Simulation summary

## transition state 1 of the AlCl2(H2O)-AsH2 + OH⁻ reaction in water (Al–As scission, cluster model of AlAs), 3 further explicit waters, etchant at 1 mol/L, hydrolysis; at this point: Al-As breaks
B3LYP-D4/C-PCM results
internuclear distance of the scissile Al–As bond to the leaving group: 3.364 Å
imaginary frequency magnitude: 122 1/cm